Computed values

Mo_i migration in orthorhombic yttrium trifluoride (+2 charge state, unpaired electrons: 2) was studied in hybrid DFT (HSE06), where its Em along [0 1 0] equals 1.86 eV.
Within r2SCAN with HSE06 band edges, P replacing Si in wurtzite-kesterite copper zinc silicon sulfide is found to have a (1+/0) level relative to the valence band maximum of 1.66 eV, a (1+/0) level's depth below the conduction band minimum of 1.40 eV, a (0/1-) level relative to the valence band maximum of 1.86 eV, a (0/1-) level's depth below the conduction band minimum of 1.19 eV, a (1-/2-) level relative to the valence band maximum of 2.91 eV and a (1-/2-) level's depth below the conduction band minimum of 0.14 eV.
Within r2SCAN with HSE06 band edges, an As-on-Se antisite defect in CuGa3As2Se2 in P-4m2 (at the allowed chemical potentials that minimize its formation energy) (remark: further charges may be stable) is found to have a formation energy with the Fermi level at midgap of 0.54 eV.
La replacing Ca in CaSc2TiO6 in R3 was studied in hybrid DFT (HSE06) (remark: further charges may be stable), where its (1+/0) level relative to the valence band maximum equals 4.22 eV and its (1+/0) level's depth below the conduction band minimum equals 0.99 eV.
Within hybrid DFT (HSE06), As on N's site next to interstitial N in wurtzite GaN in P63mc is found to have a net spin moment at charge +1 of 0 Bohr magnetons and a net spin moment at charge 0 of 1 Bohr magnetons.
Within hybrid DFT (HSE06), PtSeO3 in P21/m is found to have a calculated bandgap in the monolayer limit of 3.00 eV.
Within hybrid DFT (HSE06), interstitial Si in h-BN in P63/mmc is found to have a (2+/1+) level relative to the valence band maximum of 1.99 eV, a (2+/1+) level's depth below the conduction band minimum of 3.53 eV, a (1+/0) level relative to the valence band maximum of 2.66 eV, a (1+/0) level's depth below the conduction band minimum of 2.86 eV, a (0/1-) level relative to the valence band maximum of 3.80 eV and a (0/1-) level's depth below the conduction band minimum of 1.72 eV.
K replacing Ba in Ba3SnTeS4 in Cmcm (8f (0, 0.35, 0.02)) was studied in r2SCAN+rVV10 with HSE06 band edges (remark: further charges may be stable), where its ZPL (e⁻ capture at q = 0) equals 2.08 eV, its lattice reorganization energy λ (e⁻ capture, initial q = 0) equals 0.83 eV, its average phonon energy for electron capture in charge state 0 equals 12 meV, its S (Huang–Rhys, lower bound) for e⁻ capture at q = 0 equals 70.1, its classical CC-diagram barrier to nonradiative electron trapping by a defect of charge 0 equals 0.47 eV and its Eem (radiative e⁻ capture, initial charge 0) equals 1.25 eV.